DFT results

rev-vdW-DF2 gives the reaction 5 MoCl5(g) + 3 SiCl4(g) + 37/2 H2(g) → Mo5Si3(s) + 37 HCl(g) (remark: this method missed its lab check, putting depositions too far uphill) an electronic contribution to the reaction energy of 9.16 eV, a reaction free energy at 200 °C with each gas at 1 bar of 1.77 eV, a reaction free energy at 300 °C with each gas at 1 bar of 0.21 eV and a reaction free energy at 400 °C with each gas at 1 bar of -1.31 eV. RPBE//rev-vdW-DF2 gives the W deposition reaction WCl5(g) + 5/3 (CH3)2NNH2(g) → W(s) + 5/3 CH3NCH2(g) + 5/6 N2(g) + 5 HCl(g) (remark: this method missed its lab check, putting depositions too far uphill) an electronic contribution to the reaction energy of 0.89 eV, a reaction free energy at 200 °C with each gas at 1 bar of -3.01 eV, a reaction free energy at 300 °C with each gas at 1 bar of -3.68 eV and a reaction free energy at 400 °C with each gas at 1 bar of -4.36 eV. r2SCAN+rVV10//rev-vdW-DF2 predicts that the reaction 2 NiCp2(g) + 13/4 [AlH(CH3)2]2(g) → Ni2Al3(s) + 7/2 Al(CH3)3(g) + 4 CpH(g) + 5/2 CH4(g) (remark: this method missed its lab check, putting depositions too far uphill) has an electronic contribution to the reaction energy of -3.65 eV, a reaction free energy at 200 °C with each gas at 1 bar of -6.47 eV, a reaction free energy at 300 °C with each gas at 1 bar of -7.10 eV and a reaction free energy at 400 °C with each gas at 1 bar of -7.71 eV. RPBE//rev-vdW-DF2 gives the reaction ZrI<sub>4</sub>(g) + 4/3 Si<sub>3</sub>H<sub>8</sub>(g) → ZrSi<sub>2</sub>(s) + 2 SiI<sub>2</sub>(g) + 16/3 H<sub>2</sub>(g), per ZrI<sub>4</sub> consumed (remark: this method missed its lab check, putting depositions too far uphill) an electronic contribution to the reaction energy of 2.84 eV, a reaction free energy at 200 °C with each gas at 1 bar of -0.07 eV, a reaction free energy at 300 °C with each gas at 1 bar of -0.62 eV and a reaction free energy at 400 °C with each gas at 1 bar of -1.16 eV.